half-Heusler lithium zinc nitride, hole carriers | HSE06 + SOC | peak τ-scaled power factor σS²/τ at 300 K: 19 ×10¹⁰ W/(m K² s) | peak τ-scaled power factor σS²/τ at 600 K: 52 ×10¹⁰ W/(m K² s) | peak τ-scaled power factor σS²/τ at 900 K: 90 ×10¹⁰ W/(m K² s)
Ba₃CaGe₂O₈ [No. 164], hole carriers | HSE06 + SOC (remark: The holes are so heavy that they may hop rather than move in bands, which the calculation assumes) | peak τ-scaled power factor σS²/τ at 300 K: 12 ×10¹⁰ W/(m K² s) | peak τ-scaled power factor σS²/τ at 600 K: 19 ×10¹⁰ W/(m K² s) | peak τ-scaled power factor σS²/τ at 900 K: 25 ×10¹⁰ W/(m K² s)